Simulation summary

the gas-phase dissociative electron attachment e⁻ + (SiMe2O)3 → C5H15O3Si3 (SMILES C[Si]1O[Si](C)(C)O[Si](C)(C)O1) + CH3⁻ (parent molecule: hexamethylcyclotrisiloxane) was studied in B2GP-PLYP-D3(BJ)//ωB97X-D3(BJ) (remark: not checked against measurements), where its thermodynamic energy threshold E<sub>thr</sub> at 0 K equals 4.06 eV. Within PBEsol on rescaled r2SCAN geometries, the interstitial O-O pair in tetragonal Al<sub>2</sub>Cu [I4/mcm] (θ phase structure, 96-site supercell, 4.42 Å apart, sharing no host neighbours, each O beside 4 Al) (remark: not checked against measurements) is found to have an E<sub>bind</sub> (> 0 attractive, < 0 repulsive) of -0.052 eV. Within r2SCAN + T-matrix and Boltzmann transport, interstitial B in diamond cubic Si [Fd-3m] (charge +1, no free-carrier scattering) (remark: this method missed its lab check on dopants that give free carriers) is found to have a lattice thermal conductivity κ<sub>L</sub> (300 K, 1e17 defects/cm³) of 165 W/m·K, a lattice thermal conductivity at room temperature for a defect concentration of 1 × 10¹⁸ cm⁻³ of 163 W/m·K, a phonon contribution to the thermal conductivity at room temperature with 1 × 10¹⁹ defects per cm³ of 153 W/m·K, a lattice thermal conductivity κ<sub>L</sub> (300 K, 1e20 defects/cm³) of 114 W/m·K and a phonon heat conductivity for 1 × 10²¹ defects per cubic centimeter at room temperature of 66.6 W/m·K. Within transition-state theory on r2SCAN on r2SCAN+rVV10 geometries, one Ne atom in ZrO<sub>2</sub> with an amorphous structure (remark: not checked against measurements; a learned potential made the glass; uncertain by an order of magnitude or more; a real film may be far more permeable) is found to have a log10 of the permeation coefficient in mol/(m·s·Pa) (low-pressure limit, 25 °C, median of 5 cells) of -67.3, a log10 of the permeation coefficient in mol/(m·s·Pa) (low-pressure limit, 200 °C, median of 5 cells) of -47.5 and a log10 of the permeation coefficient in mol/(m·s·Pa) (low-pressure limit, 400 °C, median of 5 cells) of -37.5. Within r2SCAN, an O atom (bonded to 1 In, 1 Ga and 2 Zn; to 1 In, 1 Ga and 1 Zn without the defect; 2.00 Å from the defect) at an O vacancy (charge +2; the missing O was bonded to 1 In, 1 Ga and 1 Zn; nearest metals In at 1.8 Å, Zn at 2.1 Å, Ga at 2.5 Å, Zn at 2.8 Å and Zn at 3.1 Å) in reduced-density amorphous InGaZnO<sub>4</sub> (ρ = 5.24 g cm⁻³) (remark: such values missed their lab check; a learned potential made the glass; includes a lasting rearrangement of the glass; the sign means little, as η is near 1) is found to have a C_Q(¹⁷O) of -3.45 MHz and an EFG asymmetry parameter η of 0.99. Be incorporated on the Y sublattice in cubic Y<sub>2</sub>O<sub>3</sub> [Ia-3] (on the 8a site with 6 O neighbours at a mean 2.28 Å) was studied in r2SCAN with HSE06 band edges + a polaron self-interaction correction (remark: such peaks were too low in GaN; this method missed its lab check on levels), where its emission peak energy for radiative electron capture in charge state 0 equals 3.03 eV. Within r2SCAN-D4//ωB97X-D3(BJ), the gas-phase dissociative ionization e⁻ + Co(acac)2 → Co(acac) + acac⁺ (rearranged) + 2 e⁻ (acac: acetylacetonato) (remark: not checked against measurements) is found to have a thermodynamic energy threshold E<sub>thr</sub> at 0 K of 12.94 eV. gaseous RuCl3⁺ (triplet, cation of: ruthenium trichloride) was studied in r2SCAN-D4//ωB97X-D3(BJ), where its electronic spin-state splitting E<sub>quintet</sub> − E<sub>triplet</sub> equals 0.11 eV. P-doped 3C-SiC (F-43m) with 6.25% of the C sites substituted (3.0×10²¹ cm⁻³) (periodic array of neutral dopants, at the undoped r2SCAN lattice, no spin-orbit coupling) was studied in HSE06 on r2SCAN geometries (remark: not checked against measurements; the Fermi level is uncertain), where its Fermi energy measured from the bottom of the conduction band equals 0.926 eV. wurtzite-structure GaN with 8.33% of its cation sites occupied by Fe (stress-free, one quasi-random Ga44Fe4N48 cell, single domain) was studied in PBEsol (remark: the same calculation in r2SCAN+rVV10 missed its lab check; the gap is narrow, which makes responses unsure), where its piezoelectric strain constant d<sub>33</sub> equals 2.9 pm/V, its piezoelectric strain constant d<sub>31</sub> equals -1.5 pm/V, its piezoelectric strain constant d<sub>15</sub> equals -3.1 pm/V and its clamped-film piezoelectric coefficient d33,f along c equals 2.03 pm/V. Within LC-ωPBE-D3(BJ)/SMD//B3LYP-D4, the oxidation of the Ge–Ge bond in the germanium cluster model GeF<sub>3</sub>–GeH<sub>3</sub> by HO<sub>2</sub>⁻ in aqueous solution (3 further explicit waters, etchant at 1 mol/L, multistep oxidation) (remark: this method missed its lab check) is found to have a free energy of the pre-reaction complex with respect to the isolated reactants at 25 °C of 35.3 kJ/mol, a relative free energy ΔG of the adduct IM1 at 25 °C (separated reactants taken as zero) of -45.0 kJ/mol, a ΔG of the second intermediate vs. separated reactants (adduct, 25 °C) of -19.9 kJ/mol, a Gibbs free energy of the third transition state (Ge–O cleavage with 2 H transfers) relative to the separated reactants at 25 °C of 4.4 kJ/mol, a G<sub>rel</sub> of the 3rd intermediate (adduct, T = 25 °C, zero at isolated reactants) of -56.9 kJ/mol and a Gibbs free energy change from the separated reactants to the fourth intermediate (an adduct) at 25 °C of 12.7 kJ/mol. gaseous AlMe(NiPr2) (name: (diisopropylamido)(methyl)aluminium) was studied in binary-encounter-Bethe (BEB) theory on Hartree-Fock orbitals with an ωB97M-V threshold (remark: not checked against measurements), where its total electron-impact ionization cross section Q<sub>ion</sub>(50 eV) equals 23.1 Å², its total electron-impact ionization cross section Q<sub>ion</sub>(70 eV) equals 24.2 Å², its total electron-impact ionization cross section Q<sub>ion</sub>(100 eV) equals 23.4 Å², its total electron-impact ionization cross section Q<sub>ion</sub>(200 eV) equals 18.3 Å², its total electron-impact ionization cross section Q<sub>ion</sub>(500 eV) equals 10.6 Å² and its total electron-impact ionization cross section Q<sub>ion</sub>(1000 eV) equals 6.41 Å². Within RPBE on rescaled rev-vdW-DF2 geometries, the Al-terminated Al<sub>3</sub>Ti(110) slab with one C atom substituted for Al in its uppermost atomic plane (C relaxes off the site) (remark: the same calculation in rev-vdW-DF2 missed its lab check on pure metals) is found to have a substitution energy of C for Al (C referenced to gas-phase CH<sub>4</sub> minus 2 H<sub>2</sub>, Al to solid Al) of 3.36 eV and an E<sub>segr</sub> from a like site at 5.4 Å depth to this site (negative if exothermic) of -0.40 eV. Within ωB97M-V//r2SCAN+rVV10, the ligand transfer F* + SiCl4 → Cl* + SiFCl3, which hands Cl to a top Ga atom (originally bonded to 3 F and 2 O; already with 2 Cl in place of as many F) on fluorinated β-phase Ga<sub>2</sub>O<sub>3</sub>(010) with 11.6 F per square nanometre (1.37 nm² cell) (remark: not checked against measurements; the surface is metastable, as it has a lower form) is found to have a binding energy of the reactant on the surface before reaction (negative if bound) of -0.71 eV. Within LDA on r2SCAN+rVV10 geometries, the 180° domain wall on (21-30) in wurtzite ZnSe (an IDB* with a kink every 2½ cells, whose step moves those kinks, at +3% biaxial strain across the polar axis) (remark: not checked against measurements) is found to have a domain wall energy per unit area of 134.8 mJ/m² and a DW migration barrier (whole wall, one step) of 76.7 mJ/m². Within harmonic transition-state theory on r2SCAN+rVV10//rev-vdW-DF2, the reaction SiH2OC(CH3)(CHC(CH3)(O))* → acac* + SiH2* on Co/Si-terminated CoSi(100) (acac: acetylacetonate) (remark: the same calculation in rev-vdW-DF2 missed its lab check on barriers; the slab's lower magnetic state isn't used; further bonds break past the saddle) is found to have a log10 of the rate constant of the forward reaction in s⁻¹ at 200 °C of 1.5, a log10 of the rate constant of the forward reaction in s⁻¹ at 300 °C of 3.5, a log10 of the rate constant of the forward reaction in s⁻¹ at 400 °C of 5.0 and a common logarithm of the rate constant of the back reaction in s⁻¹ per site, at 300 °C and unit coverages of 6.8.